First-principles data

Formula; Symmetry; Case; Theory; Ground-state partial charge on selenium from Bader analysis [e]
cubic InP; F-43m; complex formed by a missing indium atom and selenium at the phosphorus position (V_{In}–Se_{P}), charge -2, atom: Se with 3 In at 2.65 Å, part of the defect; DFT (r2SCAN); -0.67